Computed values

Compound	Symmetry	Theory	Remark	θ_D from the mean sound velocity [K]
rhombohedral GaAl2B2As5	R3m, no. 160	DFT (PBEsol)	-	419.1
triclinic ordered Ge2Te0.5Se0.5S2	P1, no. 1	PET-MAD-S 1.6 (machine-learned potential)	doubtful: it relaxed to a cell whose proportions differ from the given one's by over 8%	141.3
Ba2SrAs2	P-3m1	N12	-	168.5
tetragonal CsIF	I4/mmm, no. 139	DFT (PBEsol)	-	125.8
monoclinic Mg3O2Se	Cc, no. 9	SevenNet-l3i5 (machine-learned potential)	-	370.6
orthorhombic NiBiSe	Pmn21, no. 31	DFT (PBEsol)	-	244.2
InGa3As2Sb2	Amm2	DFT (PBEsol)	-	256.8
PtIr3Ge2Si2	Amm2	DFT (PBEsol)	-	310.3
monoclinic ordered In0.2Al0.8As0.4Sb0.6	Cm, no. 8	PET-OMAD-S+D3(BJ) (machine-learned potential)	-	269.8
BaYSe2F	P4/mmm	DFT (PBEsol)	-	283.4
Ag2InBSe4	I-4	DFT (PBEsol)	-	194.5
cubic CuZnGe	F-43m, no. 216	DFT (PBEsol)	-	274.4